Computed values

DFT-PBEsol predicts that Bi$_4$GaIn$_3$ [Pmm2, No. 25] (-2.4% (100) biaxial strain) has a longest Bi bond length in the first coordination shell of 3.825 Å and a lattice strain Δd/d$_0$ of the (100) planes of 3.099 %.